Computed values

* Mg2CdZnO4 (Pm): MACE-MPA-0 (machine-learned potential) Hill shear modulus 33.69 GPa, E<sub>Hill</sub> 91.02 GPa, Voigt-Reuss-Hill Poisson ratio ν<sub>VRH</sub> 0.351, aggregate compressional wave velocity V<sub>P</sub> 5.688 km s⁻¹, v<sub>t</sub> (polycrystal) 2.728 km s⁻¹, elastic-constant Debye temperature T<sub>D</sub> 385.3 K